First-principles data

rev-vdW-DF2 gives In on a lattice site in Al (space group Fm-3m) (x_In = 12.5%) a density of states within about 0.4 eV of the Fermi energy of 0.412 states/eV per atom.

DFT-PBEsol gives the BaBiO2Br(1 0 0) surface (space group I4mm) (thickness t = 6.1 Å) an ionization potential of 4.7 eV.